## Sr3In2P4 (Pnnm)
r2SCAN+rVV10 results
electron effective mass me* along the c direction: 0.15 m_0
a-axis electron effective mass: 0.23 m_0
effective electron mass in the b direction: 0.36 m_0

## Rb2Se2S (Cmc21)
r2SCAN+rVV10 results
a-axis electron effective mass: 0.27 m_0
electron effective mass me* along the c direction: 0.70 m_0
effective electron mass in the b direction: 3.6 m_0

## Cu₂MoO₄ (Fddd)
r2SCAN results
a-axis electron effective mass: 0.53 m_0
electron effective mass me* along the c direction: 0.78 m_0
effective electron mass in the b direction: 2.4 m_0

## Rb₄AgBr₃ (Cmmm)
r2SCAN+rVV10 results
electron effective mass me* along the c direction: 0.39 m_0
a-axis electron effective mass: 1.1 m_0
effective electron mass in the b direction: 1.2 m_0

## SbAsF₈ (P2₁/m)
r2SCAN+rVV10 results
electron effective mass me* along the c direction: 0.41 m_0
conduction-band effective mass along the bc-plane normal: 1.1 m_0
effective electron mass in the b direction: 2.7 m_0

## Na₄ErY₃Se₈ (R3̄m)
r2SCAN+rVV10 results
in-plane (ab) electron effective mass: 0.50 m_0
electron effective mass me* along the c direction: 0.73 m_0

## CaMg3Ta2N6 (C2/m)
r2SCAN results
effective electron mass in the b direction: 0.25 m_0
electron effective mass me* along the c direction: 0.34 m_0
conduction-band effective mass along the bc-plane normal: 2.9 m_0

## MgFeF₆ (P1̄)
r2SCAN+U results
me* along [101̄]: 5.4 m_0
electron effective mass at 6° from the b axis: 15 m_0

## C₂₀H₂₈Ag₂N₄O₁₀S₂ (P1̄)
r2SCAN+rVV10 results
electron effective mass in a direction tilted 17 degrees from the c axis: 1.6 m_0
effective mass of conduction electrons along a direction inclined 19° to the reciprocal lattice vector a*: 2.2 m_0

## Cs2Li2UTe4 (C2/m)
r2SCAN+rVV10 results
effective electron mass in the b direction: 2.2 m_0
electron effective mass me* at 25° to [101]: 26 m_0

## RbRuF5 (C2/c)
r2SCAN results
electron effective mass me* along the c direction: 19 m_0

## KFeNp2S4 (Cmcm)
r2SCAN results
a-axis electron effective mass: 0.20 m_0
electron effective mass me* along the c direction: 2.3 m_0

## Tl₂MnBr₃Cl (Immm)
r2SCAN+U+rVV10 results
a-axis electron effective mass: 0.33 m_0
effective electron mass in the b direction: 0.40 m_0

## LuWO₄Cl (C2/m)
r2SCAN results
electron effective mass me* at 6° to [101̄]: 1.2 m_0
effective electron mass in the b direction: 1.3 m_0
me* at 22° from the ab-plane normal: 2.1 m_0

## YBr3 (R-3)
r2SCAN+rVV10 results
in-plane (ab) electron effective mass: 1.4 m_0
electron effective mass me* along the c direction: 27 m_0

## YHO (R3̄m)
r2SCAN results
in-plane (ab) electron effective mass: 0.78 m_0
electron effective mass me* along the c direction: 0.97 m_0

## MoF₅ (C2/c)
r2SCAN+U+rVV10 results
electron effective mass me* along the c direction: 2.3 m_0

## Rb₃IrO₄ (I4/mmm)
r2SCAN results
in-plane (ab) electron effective mass: 1.9 m_0
electron effective mass me* along the c direction: 3.2 m_0

## RbLaTe₄ (P4/nbm)
r2SCAN+rVV10 results
in-plane (ab) electron effective mass: 0.37 m_0
electron effective mass me* along the c direction: 5.9 m_0

## Ba3Al4O9 (P-1)
r2SCAN results
conduction-band effective mass 13° off the ac-plane normal: 0.43 m_0
me* at 24° from the ab-plane normal: 0.46 m_0
effective mass mn* for electrons 27° away from the a axis: 0.52 m_0

## Y₂BiFeO₇ (Imma)
r2SCAN+U results
a-axis electron effective mass: 0.45 m_0
electron effective mass me* along the c direction: 0.62 m_0
effective electron mass in the b direction: 0.69 m_0

## ordered LaBr₂.₅Cl₀.₅ (Pm)
r2SCAN+rVV10 results
me* at 5° from the ab-plane normal: 28 m_0
effective mass mn* for electrons 5° away from the a axis: 32 m_0

## C₈H₅NOS₂ (Pna2₁)
r2SCAN+rVV10 results
electron effective mass me* along the c direction: 2.5 m_0
effective electron mass in the b direction: 4.6 m_0
a-axis electron effective mass: 8.6 m_0

## NaPdUSe₃ (Cmcm)
r2SCAN results
a-axis electron effective mass: 1.1 m_0
electron effective mass me* along the c direction: 3.1 m_0
effective electron mass in the b direction: 7.1 m_0

## Rb₂PbSeS (P2₁/m)
r2SCAN+rVV10 results
effective electron mass in the b direction: 0.20 m_0
electron effective mass me* at 17° to [101]: 2.1 m_0
electron effective mass me* at 15° to [101̄]: 5.4 m_0

## Na₄U₃TiN₈ (C2)
r2SCAN results
effective electron mass in the b direction: 5.9 m_0
a-axis electron effective mass: 14 m_0

## Li₂MgNpS₄ (P2/m)
r2SCAN results
effective electron mass in the b direction: 3.3 m_0

## NaLiPaSe₃ (P2₁/m)
r2SCAN+rVV10 results
effective mass mn* for electrons 5° away from the a axis: 15 m_0
effective electron mass in the b direction: 31 m_0

## Eu₂BN₂Br (R3̄m)
r2SCAN results
in-plane (ab) electron effective mass: 0.47 m_0
electron effective mass me* along the c direction: 0.76 m_0

## CdHfTeO6 (P-31c)
r2SCAN results
in-plane (ab) electron effective mass: 0.36 m_0
electron effective mass me* along the c direction: 0.50 m_0

## Rb₂Mg₂O₃ (P2₁/c)
r2SCAN results
electron effective mass me* at 8° to [101̄]: 0.34 m_0
effective electron mass in the b direction: 0.35 m_0
electron effective mass me* at 2° to [101]: 0.41 m_0

## RhPS₄ (P1̄)
r2SCAN+rVV10 results
electron effective mass me* at 12° to [111]: 0.76 m_0
electron effective mass me* at 15° to [11̄0]: 1.0 m_0
electron effective mass me* at 6° to [111̄]: 3.4 m_0